Simulation summary

- FeNi₂ (#63): DFT-r2SCAN plasma energy ħω_p 6.44 eV, r.m.s. Fermi speed 4.17 ×10⁵ m/s, ρ0λ product 6.98 ×10⁻¹⁶ Ω m², plasma frequency along the direction where it is lowest 5.75 eV, maximum plasma energy ħω_p 7.22 eV, best-axis ρλ 4.82 ×10⁻¹⁶ Ω m²
- Y₂Al₂SnSi (#38): DFT-r2SCAN plasma energy ħω_p 3.94 eV, r.m.s. Fermi speed 6.76 ×10⁵ m/s, ρ0λ product 22.8 ×10⁻¹⁶ Ω m², plasma frequency along the direction where it is lowest 3.16 eV, maximum plasma energy ħω_p 4.48 eV, best-axis ρλ 16.5 ×10⁻¹⁶ Ω m²
- MoFePt₆ (#123): DFT-r2SCAN plasma energy ħω_p 2.87 eV, r.m.s. Fermi speed 2.43 ×10⁵ m/s, ρ0λ product 16.5 ×10⁻¹⁶ Ω m², plasma frequency along the direction where it is lowest 2.55 eV, maximum plasma energy ħω_p 3.02 eV, best-axis ρλ 14.9 ×10⁻¹⁶ Ω m²
- Mg4PdAl (I422): DFT-r2SCAN plasma energy ħω_p 5.74 eV, r.m.s. Fermi speed 9.23 ×10⁵ m/s, ρ0λ product 14.4 ×10⁻¹⁶ Ω m², plasma frequency along the direction where it is lowest 5.45 eV, maximum plasma energy ħω_p 5.89 eV, best-axis ρλ 13.7 ×10⁻¹⁶ Ω m²
- CoSbTe (#10): DFT-r2SCAN plasma energy ħω_p 2.90 eV, r.m.s. Fermi speed 5.54 ×10⁵ m/s, ρ0λ product 34.2 ×10⁻¹⁶ Ω m², plasma frequency along the direction where it is lowest 1.67 eV, maximum plasma energy ħω_p 3.76 eV, best-axis ρλ 21.2 ×10⁻¹⁶ Ω m²
- YAuAl₂ (#63): DFT-r2SCAN plasma energy ħω_p 3.66 eV, r.m.s. Fermi speed 6.26 ×10⁵ m/s, ρ0λ product 24.8 ×10⁻¹⁶ Ω m², plasma frequency along the direction where it is lowest 3.50 eV, maximum plasma energy ħω_p 3.83 eV, best-axis ρλ 21.9 ×10⁻¹⁶ Ω m²
- Hf₃TiRh₂ (#99): DFT-r2SCAN plasma energy ħω_p 3.95 eV, r.m.s. Fermi speed 3.97 ×10⁵ m/s, ρ0λ product 13.7 ×10⁻¹⁶ Ω m², plasma frequency along the direction where it is lowest 3.38 eV, maximum plasma energy ħω_p 4.20 eV, best-axis ρλ 12.0 ×10⁻¹⁶ Ω m²
- BaMgAu₄Zn₂ (#166): DFT-r2SCAN plasma energy ħω_p 5.09 eV, r.m.s. Fermi speed 7.58 ×10⁵ m/s, ρ0λ product 16.2 ×10⁻¹⁶ Ω m², plasma frequency along the direction where it is lowest 3.07 eV, maximum plasma energy ħω_p 5.84 eV, best-axis ρλ 13.0 ×10⁻¹⁶ Ω m²
- TaCrB₄ (#191): DFT-r2SCAN plasma energy ħω_p 3.67 eV, r.m.s. Fermi speed 4.73 ×10⁵ m/s, ρ0λ product 19.7 ×10⁻¹⁶ Ω m², plasma frequency along the direction where it is lowest 3.33 eV, maximum plasma energy ħω_p 3.83 eV, best-axis ρλ 18.0 ×10⁻¹⁶ Ω m²
- La5RuTe2 (Pbam): r2SCAN+rVV10 plasma energy ħω_p 1.98 eV, r.m.s. Fermi speed 2.71 ×10⁵ m/s, ρ0λ product 35.8 ×10⁻¹⁶ Ω m², plasma frequency along the direction where it is lowest 1.56 eV, maximum plasma energy ħω_p 2.42 eV, best-axis ρλ 24.4 ×10⁻¹⁶ Ω m²
- alpha-cerium sesquisulfide: DFT-r2SCAN plasma energy ħω_p 0.49 eV, r.m.s. Fermi speed 1.13 ×10⁵ m/s, ρ0λ product 392 ×10⁻¹⁶ Ω m², plasma frequency along the direction where it is lowest 0.45 eV, maximum plasma energy ħω_p 0.52 eV, best-axis ρλ 287 ×10⁻¹⁶ Ω m²
- Cr₂ZrTe₄ (#12): r2SCAN+rVV10 plasma energy ħω_p 2.56 eV, r.m.s. Fermi speed 4.24 ×10⁵ m/s, ρ0λ product 34.0 ×10⁻¹⁶ Ω m², plasma frequency along the direction where it is lowest 1.17 eV, maximum plasma energy ħω_p 3.26 eV, best-axis ρλ 21.2 ×10⁻¹⁶ Ω m²